Calculated properties

Task: estimate the HSE result for antimony-doped ZrO2 in the polar Pca2_1 phase, Sb on 12.5% of cation sites with compensating V_O on 3.12% of O sites (fully relaxed, single Zr28Sb4O62 SQS) (remark: not checked against measurements).
Answer: one third of the trace of the optical dielectric tensor 4.82

Q: What does HSE give for polar orthorhombic (Pca21) HfO2 with Al on 6.25% of the cation sites and F on 3.12% of the anion sites (fully relaxed, single Hf30Al2O62F2 SQS) (remark: not checked against measurements)?
A: The one third of the trace of the optical dielectric tensor is 4.29.

Task: estimate the GGA-PBEsol result for t-phase (P42/nmc) ZrO2 with Al and Ce dopants on 6.25% and 3.12% of the cation sites and compensating vacancies on 1.56% of the O sublattice (fully relaxed, single Zr29Al2CeO63 SQS) (remark: not checked against measurements; the tetragonal cell is distorted, and is tetragonal only on average).
Answer: one third of the trace of the optical dielectric tensor 5.46

Task: estimate the DFT-LDA result for monoclinic (P21/c) HfO2 with Ta on 12.5% of the cation sites and compensating vacancies on 3.12% of the cation sites (stress-free, one quasi-random Hf27Ta4O64 cell) (remark: not checked against measurements).
Answer: one third of the trace of the optical dielectric tensor 5.08

Task: estimate the GGA-PBEsol result for polar orthorhombic (Pca21) ZrO2 with Cd on 6.25% of the cation sites and compensating vacancies on 3.12% of the O sites (stress-free, one quasi-random Zr30Cd2O62 cell) (remark: not checked against measurements).
Answer: one third of the trace of the optical dielectric tensor 5.45

Q: What does r²SCAN+rVV10 give for Gd+Ta co-substituted HfO2 with the tetragonal P42/nmc structure (cation-site fractions: 3.12% Gd, 3.12% Ta) (fully relaxed, single Hf30GdTaO64 SQS) (remark: not checked against measurements; the cell is held, and may deform if free; the atoms moved further after the cell was relaxed, which leaves some stress)?
A: The one third of the trace of the optical dielectric tensor is 4.76.

Q: What does GGA-PBEsol give for tetragonal P42/nmc Hf0.5Zr0.5O2 with Gd substituting 18.8% of the cation sites and charge-compensating vacancies on 4.69% of the O sites (fully relaxed, single Hf13Zr13Gd6O61 SQS) (remark: not checked against measurements; the tetragonal cell is distorted, and is tetragonal only on average; nearer to cubic than to tetragonal)?
A: The one third of the trace of the optical dielectric tensor is 5.17.

Task: estimate the r²SCAN result for cation-codoped polar orthorhombic HfO2 containing Sc (9.38% of cation sites) and P (9.38% of cation sites) (fully relaxed, single Hf26Sc3P3O64 SQS) (remark: not checked against measurements).
Answer: one third of the trace of the optical dielectric tensor 4.47

Task: estimate the r²SCAN+rVV10 result for tetragonal (P42/nmc) ZrO2 with Sc on 9.38% of the cation sites and V on 9.38% of the cation sites (stress-free, one quasi-random Zr26Sc3V3O64 cell) (remark: not checked against measurements; the cell is held, and may deform if free).
Answer: one third of the trace of the optical dielectric tensor 5.21

Task: estimate the GGA-PBEsol result for strontium-doped Hf0.5Zr0.5O2 in the polar Pca2_1 phase, Sr on 6.25% of cation sites with compensating V_O on 3.12% of O sites (fully relaxed, single Hf15Zr15Sr2O62 SQS) (remark: not checked against measurements).
Answer: one third of the trace of the optical dielectric tensor 5.19

Q: What does HSE give for tetragonal P42/nmc Hf0.75Zr0.25O2 with Sr substituting 3.12% of the cation sites and charge-compensating vacancies on 1.56% of the O sites (fully relaxed, single Hf23Zr8SrO63 SQS) (remark: not checked against measurements; the tetragonal cell is distorted, and is tetragonal only on average)?
A: The one third of the trace of the optical dielectric tensor is 4.47.

Task: estimate the DFT-LDA result for La,Ga-codoped polar orthorhombic (Pca2_1) Hf0.5Zr0.5O2 with La on 3.12% and Ga on 3.12% of the cation sites and compensating vacancies on 1.56% of the O sites (fully relaxed, single Hf15Zr15LaGaO63 SQS) (remark: not checked against measurements).
Answer: one third of the trace of the optical dielectric tensor 5.32